DFT results

Q: What does DFT (PBEsol) give for a two-dimensional crystal of Mo1 S4 W1 (remark: doubtful: the cell and its end members may not have kept one structure)?
A: The E_mix (reference: MoS2 and WS2 sheets of the same type) is -2.092 meV/atom.

Task: estimate the DFT (LDA) result for a two-dimensional crystal of Mo1 S8 W3 (remark: doubtful: the cell and its end members may not have kept one structure).
Answer: E_mix (reference: MoS2 and WS2 sheets of the same type) -1.447 meV/atom